Calculated properties

Calculations on interstitial Ag near the interface of amorphous HfO2 on amorphous In3GaZn2O8 (0.5 Å into the amorphous In3GaZn2O8 from interface 2, bonded to 4 O at charge +3, bonded to 3 O + 1 Zn at charge +1) with HSE (remark: one site in one model) yield a net magnetic moment (spin only) in charge state +1 of 0.00 Bohr magnetons, a nearest-neighbor distance of the Ag atom, to O, charge state +1 of 2.181 angstrom and an IAO-based partial atomic charge on Ag at total charge +1 of 0.73 e.
With rev-vdW-DF2 on r2SCAN+rVV10 geometries, we obtain for an individual Ar atom on a suspended single-layer h-BN membrane with an isolated boron monovacancy (bound by physisorption) a total magnetic moment μ_tot (spin contribution) of 1 Bohr magnetons, a size of the largest atomic moment that opposes the main one (in its PAW sphere) of 0.38 μB and a size of the largest atomic moment (in its PAW sphere) of 0.52 μB.
Calculations on interstitial C near the interfaces of SiO2 on 4H-SiC(0001) and (000-1) (2.4 Å into the 4H-SiC from interface 2, the C face, (000-1), of 4H-SiC against SiO2, bonded to 2 C at charge +2, bonded to 2 C + 2 Si at charge -2) with HSE (remark: one site in one model) yield a net magnetic moment (spin only) in charge state 0 of 0.00 Bohr magnetons, a distance from the C atom to its nearest bonded neighbour, C, charge state 0 of 1.382 angstrom and an IAO-based partial atomic charge on C at total charge 0 of -0.29 e.
With HSE, we obtain for Bi substituting for S in free-standing monolayer 1T-HfS2 (remark: such sites, shapes and spins missed their lab check) a total magnetic moment (spin only) in charge state 0 of 1 Bohr magnetons, a d(Bi–Hf) to the nearest neighbour at q = 0 of 3.04 angstrom, a q_Bader(Bi), charge state 0 of -0.52 e, a total magnetic moment (spin only) in charge state -1 of 0.0 Bohr magnetons, a d(Bi–Hf) to the nearest neighbour at q = -1 of 2.93 angstrom and a q_Bader(Bi), charge state -1 of -0.89 e.
With HSE, we obtain for an O vacancy with added F near the interface of SiO2 on Si0.75Ge0.25(001) strained to Si (1.8 Å into the amorphous SiO2 from interface 1) (remark: one site in one model; its depth differs with its charge) a net magnetic moment (spin only) in charge state +1 of 0.00 Bohr magnetons, a nearest-neighbor distance of the F atom, to Si, charge state +1 of 1.674 angstrom and an IAO-based partial atomic charge on F at total charge +1 of -0.48 e.
Calculations on an O vacancy near the interface of Hf0.5Zr0.5O2/SiO2 on Si(001) (0.9 Å into the amorphous Hf0.5Zr0.5O2 from interface 3, the second interface of SiO2 with Hf0.5Zr0.5O2, at a site bonded to 1 Si + 2 Zr) with HSE (remark: one site in one model) yield a net magnetic moment (spin only) in charge state +2 of 0.00 Bohr magnetons and a shortest Zr–Zr internuclear distance across the vacancy with defect charge q = +2 of 3.74 angstrom.
With HSE, we obtain for near-interface O vacancy in HfSiO4/Si(001) (interface no. 2, lower (001) face of Si/amorphous HfSiO4, 5.7 Å from the interface into the HfSiO4, site coordinated by 2 Si) (remark: one site in one model) a net magnetic moment (spin only) in charge state +2 of 0.00 Bohr magnetons and a shortest Si–Si internuclear distance across the vacancy with defect charge q = +2 of 3.85 angstrom.
Calculations on an O vacancy with added N near the interface of amorphous Al2O3 on amorphous InGa3Zn2O8 (1.2 Å into the amorphous Al2O3 from interface 1) with HSE (remark: one site in one model) yield a net magnetic moment (spin only) in charge state 0 of 1 Bohr magnetons, a nearest-neighbor distance of the N atom, to Al, charge state 0 of 1.891 angstrom, an IAO-based partial atomic charge on N at total charge 0 of -0.70 e and a peak single-atom spin from Hirshfeld population analysis, on N, in the 0 charge state of 0.78 Bohr magnetons.
Calculations on one Se atom on free-standing monolayer h-BN with a single B vacancy (at the transition state for passing through) with r2SCAN+rVV10 yield a total magnetic moment μ_tot (spin contribution) of 1 Bohr magnetons.
Calculations on C substituting for S in free-standing monolayer 1T-ZrS2 with HSE (remark: the same atoms are lower as another defect; such sites, shapes and spins missed their lab check) yield a total magnetic moment (spin only) in charge state 0 of 0.0 Bohr magnetons, a d(C–S) to the nearest neighbour at q = 0 of 1.86 angstrom, a q_Bader(C), charge state 0 of -1.35 e, a total magnetic moment (spin only) in charge state -1 of 1 Bohr magnetons, a d(C–Zr) to the nearest neighbour at q = -1 of 2.16 angstrom and a q_Bader(C), charge state -1 of -1.42 e.
Calculations on an O vacancy near the interface of amorphous ZrO2 on amorphous Al2O3 (1.1 Å into the amorphous Al2O3 from interface 2, at a site bonded to 2 Al + 1 Zr) with HSE (remark: one site in one model) yield a net magnetic moment (spin only) in charge state 0 of 0.00 Bohr magnetons and a shortest Al–Al internuclear distance across the vacancy with defect charge q = 0 of 2.52 angstrom.
With HSE, we obtain for CN on S's site in free-standing monolayer 2H-WS2 (remark: such sites, shapes and spins missed their lab check) a total magnetic moment (spin only) in charge state +1 of 0.0 Bohr magnetons, a total magnetic moment (spin only) in charge state 0 of 1 Bohr magnetons and a total magnetic moment (spin only) in charge state -1 of 2 Bohr magnetons.
With HSE, we obtain for a Si dangling bond (backed by three N) with added OH near the interface of Si3N4 on the polar faces of GaN (1.0 Å into amorphous Si3N4 from interface 2 (N face, (000-1), of GaN)) (remark: one site in one model) a net magnetic moment (spin only) in charge state 0 of 0.00 Bohr magnetons.
With HSE, we obtain for an O vacancy with 2 N in place of 2 O beside it near the interface of amorphous SiO2 on amorphous InGaZnO4 (model 2) (0.5 Å into the amorphous InGaZnO4 from interface 1) (remark: one site in one model) a net magnetic moment (spin only) in charge state +1 of 1 Bohr magnetons and a peak single-atom spin from Hirshfeld population analysis, on N, in the +1 charge state of 0.76 Bohr magnetons.
Calculations on an adatom of Al on free-standing monolayer InSe with HSE (remark: the same atoms are lower as another defect; such sites, shapes and spins missed their lab check) yield a total magnetic moment (spin only) in charge state +2 of 1 Bohr magnetons, a d(Al–Se) to the nearest neighbour at q = +2 of 2.51 angstrom, an out-of-plane height of Al above the monolayer's outer atomic plane in the +2 charge state of 1.14 angstrom, a q_Bader(Al), charge state +2 of 1.53 e, a total magnetic moment (spin only) in charge state +1 of 0.0 Bohr magnetons and a d(Al–Se) to the nearest neighbour at q = +1 of 2.92 angstrom.
With HSE, we obtain for interstitial-type H defect near the boundary of non-crystalline HfO2 on non-crystalline InGa3Zn2O8 (distance to interface 1 = 0.2 Å, in a-InGa3Zn2O8, CN(O) = 1 at q = +1, CN(Hf) = 1 and CN(Zn) = 1 at q = -1) (remark: one site in one model) a net magnetic moment (spin only) in charge state +1 of 0.00 Bohr magnetons, a nearest-neighbor distance of the H atom, to O, charge state +1 of 0.977 angstrom and an IAO-based partial atomic charge on H at total charge +1 of 0.39 e.
Calculations on O-vacancy defect near the interface of an amorphous HfO2 film on amorphous InGaZn4O7 (4.0 Å deep in the a-InGaZn4O7 layer measured from interface 1, bonded to 1 In and 3 Zn) with HSE (remark: one site in one model) yield a net magnetic moment (spin only) in charge state +1 of 1 Bohr magnetons, a shortest Zn–Zn internuclear distance across the vacancy with defect charge q = +1 of 3.10 angstrom and a peak single-atom spin from Hirshfeld population analysis, on In, in the +1 charge state of 0.24 Bohr magnetons.
Calculations on V_O close to the interface in SiO2/Si(001) model 2 (distance to interface 1 = 2.5 Å, in a-SiO2, Si coordination number 2) with HSE (remark: one site in one model) yield a net magnetic moment (spin only) in charge state 0 of 0.00 Bohr magnetons and a shortest Si–Si internuclear distance across the vacancy with defect charge q = 0 of 2.53 angstrom.
With r²SCAN, we obtain for an interstitial Mo in 42% H a-SiC:H (charge state q = 0, lowest-energy site per supercell, averaged over supercells) (remark: the glass is a bond-switching model) a net spin magnetization of 0 Bohr magnetons.
Calculations on Mo substituting for Hf in free-standing monolayer 1T-HfSe2 with HSE (remark: such sites, shapes and spins missed their lab check) yield a total magnetic moment (spin only) in charge state +2 of 0.0 Bohr magnetons, a d(Mo–Se) to the nearest neighbour at q = +2 of 2.38 angstrom, a q_Bader(Mo), charge state +2 of 1.39 e, a total magnetic moment (spin only) in charge state -1 of 3 Bohr magnetons, a d(Mo–Se) to the nearest neighbour at q = -1 of 2.66 angstrom and a q_Bader(Mo), charge state -1 of 1.21 e.
With HSE, we obtain for an O vacancy whose neighbors include 2 N in place of 2 O, near the interface of a-HfO2 on a-In2O3 (d_int = 0.6 Å (in a-In2O3, from interface #1)) (remark: one site in one model) a net magnetic moment (spin only) in charge state -2 of 0.00 Bohr magnetons.
With HSE, we obtain for Al on In's site with added H near the interface of amorphous Al2O3 on amorphous In3GaZn2O8 (0.1 Å into the amorphous Al2O3 from interface 1) (remark: one site in one model) a net magnetic moment (spin only) in charge state -1 of 0.00 Bohr magnetons.
With HSE, we obtain for an As dangling bond (backed by two Ga and one In) near the interface of Al2O3 on In0.5Ga0.5As(110) (1.0 Å into the In0.5Ga0.5As from interface 2, the lower (110) face of In0.5Ga0.5As against Al2O3) (remark: one site in one model) a net magnetic moment (spin only) in charge state 0 of 1 Bohr magnetons, a nearest-neighbor distance of the As atom, to Ga, charge state 0 of 2.443 angstrom, an IAO-based partial atomic charge on As at total charge 0 of -0.08 e and a peak single-atom spin from Hirshfeld population analysis, on As, in the 0 charge state of 0.57 Bohr magnetons.
Calculations on N on S's site in free-standing monolayer WSSe (Janus 2H) with HSE (remark: such sites, shapes and spins missed their lab check) yield a total magnetic moment (spin only) in charge state +1 of 0.0 Bohr magnetons, a d(N–W) to the nearest neighbour at q = +1 of 1.98 angstrom, a q_Bader(N), charge state +1 of -1.26 e, a total magnetic moment (spin only) in charge state 0 of 1 Bohr magnetons, a d(N–W) to the nearest neighbour at q = 0 of 2.00 angstrom and a q_Bader(N), charge state 0 of -1.26 e.